Computed values

| Compound | Symmetry | Case | Theory | Remark | Result |
|---|---|---|---|---|---|
| monoclinic zirconia | - | complex formed by a La-on-Zr substitution and a La-on-Zr substitution, charge -1, spin 1/2, about C1 symmetry, nucleus: O with 2 Zr at 2.18 Å and 1 La at 2.54 Å, with the most spin | DD-PBE0 on HSE06 geometries | this charge is never the stable one | isotropic part of the ¹⁷O hyperfine tensor -42.4 MHz; ¹⁷O dipolar hyperfine coupling T (A∥ = a_iso + 2T) -120 MHz; ¹⁷O quadrupole coupling constant -14.2 MHz; Voronoi spin population of the atom 0.808 electrons |
| bare GaN(10-10) surface | - | intact adsorbed EtSH, adsorbate coverage of 1.01 per nm² | r2SCAN on r2SCAN+rVV10 geometries | at best metastable, as a reacted form is lower | adsorption-induced vacuum level shift ΔE_vac (relative to the surface without adsorbate) -0.96 eV |
| S diffusion along the coincidence interface of Rh(111) with bcc Ta(110) | - | coincidence lattice with 6:5 surface cells, θ = 19.5°, ε(Ta) = -0.4%, -2.4% | RPBE | the same calculation in r2SCAN missed its lab check; an idealized interface | relative energy of substitutional S, referenced to the most stable S state there 0.00 eV |
| theta-alumina | - | complex formed by a Hf-on-Al substitution and a Mg-on-Al substitution, charge -1, spin 1/2, on the Al site with 6 O at a mean 1.93 Å and the Al site with 6 O at a mean 1.93 Å, about C1 symmetry, nucleus: Hf with 6 O at 2.05 to 2.26 Å, part of the defect and with the most spin | r2SCAN on HSE06 geometries | - | Voronoi spin population of the atom 0.405 electrons |
| SiO₂ (amorphous, surface OH: 4.1 nm⁻²) | - | band of the Si-O stretch of OH bonded to Si (mixed with the motion of the slab's own bonds; one mode per cell) at the reacting site after the step O-H* + (O)2Hf(C5H5)(NMe2)* → (O)3Hf(C5H5)* + HNMe2 (earlier: HfCp(NMe2)3 binds at O-H and loses NMe2 as HNMe2, then the grafted group loses NMe2 as HNMe2 to another O-H), computational cell 1.5 nm² in area | r2SCAN+rVV10 | such values missed their lab check in r2SCAN+rVV10; one small patch, and a learned potential made the glass; the product may have lower forms | harmonic frequency 980 cm-1; vibrational wavenumber in the harmonic approximation with hydrogen exchanged for deuterium 952 cm-1 |
| SiHCl₃ adsorbed on hydroxylated β-Ga₂O₃(010) with 5.8 terminal OH and 5.8 bridging OH per nm² | - | coverage 0.73 per nm², reacted: split into SiHCl2 (on O) and Cl (on Ga), 1 Si-Cl bond opened | HSE06-D3//r2SCAN+rVV10 | not checked against measurements; other products may be lower | reactive adsorption energy relative to the gas-phase molecule (negative = exothermic) -1.61 eV |
| atomic Cl adsorbed on Si-terminated NbSi2(10-12) precovered with 7.8 CH3O per nm² | - | 1.53 nm² cell | rev-vdW-DF2 | the surface itself rearranges; the layer rearranges into a higher form than its reference, and a lower one may exist | d_min(Cl–Nb), adsorbate Cl to surface Nb 2.68 Å |
| InGaZnO4 | P2/m | Li on Zn's site, Ga and Zn ordered in rows, charge -1, Cs symmetry, atom: the defect's Li, with 4 O as neighbours | PBEsol at r2SCAN's lattice | - | largest wavenumber from the one-atom partial Hessian (rest of the lattice frozen) 427 cm-1 |
| otherwise bare InAs(110) | - | reaction Ga(C2H5)2* → GaC2H5* + H* + C2H4(g) (β-hydride elimination; the group's β H atom goes to a surface In atom that is bonded to its site) at two bonded surface atoms (In-H and As-Ga(C2H5)2), slab model with a 1.57 nm² lateral cell | r2SCAN+rVV10 | - | ΔZPE‡ -0.17 eV; zero-point vibrational energy (ZPVE) correction to the reaction energy for forming the separated products -0.21 eV |
| H adatom on Ru(0001) with a preadsorbed N,N′-dimethylacetamidinate coverage of 3.1 nm⁻² | - | 1.59 nm² cell, Me-amd: N,N'-dimethylacetamidinate | rev-vdW-DF2 | - | Bader charge on the adsorbate (net) -0.28 e; adsorption-induced work function change -0.01 eV; maximum harmonic vibrational wavenumber of the adsorbate 1114 cm-1 |
| Zn_4 cluster on the clean TiN(100) surface | - | most stable cluster geometry obtained, surface reaction not included | PBEsol | the same calculation in r2SCAN+rVV10 missed its lab check | per-atom dissociation energy of the supported cluster into isolated adatoms 0.52 eV; energy to remove one atom from the cluster as an isolated adatom 1.03 eV; energy per atom above the bulk-metal reference 0.75 eV; per-atom atomisation energy of the adsorbed cluster into gas-phase atoms, leaving the clean slab 0.83 eV; fragmentation energy into adsorbed clusters of 2 and 2 atoms 1.31 eV |
| non-crystalline In–Ga–Zn oxide with [In]:[Ga]:[Zn] = 1:3:2 | - | Ga atom (bonded to 4 O; 3.91 Å from the defect) at interstitial H (charge +1; as a hydroxyl; nearest metals Zn at 2.2 Å, Zn at 2.4 Å, In at 2.6 Å, Zn at 2.6 Å and Ga at 2.9 Å) | HSE06 on r2SCAN geometries | such values missed their lab check; a learned potential made the glass | ⁷¹Ga quadrupolar coupling constant C_Q -29.3 MHz |
| wurtzite aluminum nitride | P6₃mc | complex formed by a C-on-N substitution and a Sc-on-Al substitution, most favourable atomic arrangement for each defect charge | HSE06 | not checked against measurements | relaxation volume of the defect with charge 0 10.2 Å^3; dE_f/dε for biaxial strain in the (001) plane, tension positive, q = 0 -306 meV/%; dE_f/dε (uniaxial stress ∥ [100], tensile ε > 0, q = 0) -109 meV/% |
| Si-rich a-SiN:H with 13 at.% H (Si₅₂N₅₆H₁₆ model) | - | reaction Si-Si + NH3 → Si-NH2 + H-Si of one molecule with one Si-Si bond, at the TS, representative 2.34 Å Si–Si bond, attacked Si with 3 N + 1 Si neighbours, leaving Si with 2 N + 2 Si neighbours at 98°, 118°, 121° to the bond | r2SCAN+rVV10 | the glass is a bond-switching model; other bonds change too; leaves out any barrier to the bond's final parting | QTAIM charge of the attacked Si center 2.88 e; net Bader charge on the departing Si 1.54 e; AIM charge on the nitrogen atom from the reactant molecule -1.51 e; net Bader charge on the transferring H -0.30 e |
| AlN₂Ti | I4₁/amd | Os-on-Al substitution, ordered alloy | PBEsol on r2SCAN geometries | not checked against measurements | solution energy of Os relative to bulk Os and bulk Al 3.82 eV |
| tetragonal SrTiO3 | I4/mcm | Tc on Ti's site, charge -1, spin 1, about C2h symmetry, nucleus: O with 2 Ti at 1.91 to 2.00 Å and 2 Sr at 2.65 to 2.71 Å, 4.42 Å from the atom with the most spin, mean of 4 alike | HSE06 | some of the distortion may be the host's own | isotropic part of the ¹⁷O hyperfine tensor -0.57 MHz; ¹⁷O dipolar hyperfine coupling T (A∥ = a_iso + 2T) -0.35 MHz; ¹⁷O quadrupole coupling constant -1.09 MHz; quadrupolar asymmetry parameter η_Q 0.06; Voronoi spin population of the atom 0.002 electrons; net p-electron spin within the atom's projector augmented-wave sphere 0.004 electrons |
| ZrSi2 | Cmcm | Hf on Zr's site, rich limits set by the pure elements or spontaneous vacancies, ignoring other compounds | RPBE on r2SCAN geometries | not checked against measurements | heat of solution of bulk hafnium at the Zr-rich limit 0.09 eV; heat of solution of bulk hafnium at the Si-rich limit -1.57 eV |
| otherwise clean Si₀.₅Ge₀.₅(001)-(2×1) strained to the Si lattice constant (−2.0%) | - | reaction GeH2* → GeH* + H* (decomposition of an adsorbed fragment; the group's H moves to a surface Si atom that is two bonds from its site) bridging the two atoms of one dimer (Si and Si), slab model with a 2.36 nm² lateral cell | rev-vdW-DF2//r2SCAN+rVV10 | r2SCAN+rVV10 missed its lab check on barriers; one random arrangement of the alloy; the path was followed in a higher electronic state | reverse barrier 0.99 eV |
| hafnon (hafnium silicate) | - | complex formed by an Al-on-Si substitution and a B-on-Si substitution, charge -1, spin 1/2, about Cs symmetry, nucleus: O with 1 Al at 1.73 Å and 2 Hf at 2.04 to 2.15 Å, 2.77 Å from the atom with the most spin, mean of 2 alike | PBEsol on HSE06 geometries | the sign means little, as η is near 1 | ¹⁷O quadrupole coupling constant 0.65 MHz |
| substrate-free HfO₂ film with a thickness of 6 cation layers, cut parallel to the (101) plane of the polar Pca21 crystal | - | polar axis ∥ c, H₂O adsorbed on both sides (3 per side per 36 Å² cell), the positive side losing 1 H⁺ per cell to the negative side | PBEsol on r2SCAN+rVV10 geometries | not checked against measurements; the bare film is only metastable | cumulative H₂O adsorption energy per cell on the initially bare film (negative if energetically favoured) -9.757 eV |
| MoO₂Br₂* → MoOBr₂* + O* on Mo(321) precovered with 7.2 CO/nm² | - | slab area 1.11 × 10⁻¹⁴ cm² per cell | optB88-vdW//rev-vdW-DF2 | the same calculation in rev-vdW-DF2 missed its lab check on clean surfaces' barriers; the layer rearranges into a higher form than its reference, and a lower one may exist | E_TS relative to the gas-phase reactant -4.01 eV; coverage-induced shift of the transition-state energy from its clean-surface value, both relative to the gas phase 2.15 eV |
| amorphous SiOCN network in which 11% of the atoms are hydrogen (simulation cell Si₄₀O₄₀N₁₈C₁₀H₁₄) | - | reaction Si-O + H2S → Si-SH + H-O of one molecule with one Si-O bond, at one 1.66 Å bond picked as typical, with the attacked Si bonded to 2 O, 1 N and 1 C, and the leaving O to 2 Si at an angle of 120° to the bond, at the transition state | r2SCAN+rVV10 | the glass is a bond-switching model; the attacked bond doesn't fully break | QTAIM charge of the attacked Si center 2.92 e; net Bader charge on the departing O -1.56 e; AIM charge on the sulfur atom from the reactant molecule -0.48 e; net Bader charge on the transferring H 0.63 e |
| indium phosphide | F-43m | substitutional Cu on the In site at the In-core 30° Shockley partial, Burgers vector 1/6⟨112⟩, line along ⟨110⟩, glide plane (111), core structure: glide set, with its core atoms paired along the line, one defect per 16.7 Å of line | r2SCAN | - | d_min(Cu–X) in bulk, X = any neighboring atom, charge state -2 2.31 Å; Löwdin atomic charge on Cu in the bulk (q = -2) 0.76 e |
| hydroxyl-terminated bixbyite In₂O₃(111) with 3.4 bridging OH groups per square nanometer | - | N atom (in C12H33HfN4; bonded to 2 C and Hf; N-C 1.47 Å, N-Hf 2.11 Å) of reacted Hf(NEtMe)4 (turned into C12H33HfN4 (with H from the slab, on O)), adsorbate coverage of 0.56 per nm² | PBEsol ΔSCF on r2SCAN+rVV10 geometries | not checked against measurements; other products may be lower | XPS chemical shift of N 1s referenced to N bonded to 2 C and one Hf in TEMAHf vapor -0.25 eV |